DFT results

Within DFT-r2SCAN, RaSrSi (#62) is found to have a shortest Sr–Si bond length of 3.26 angstrom and a shortest Ra–Si bond length of 3.48 angstrom.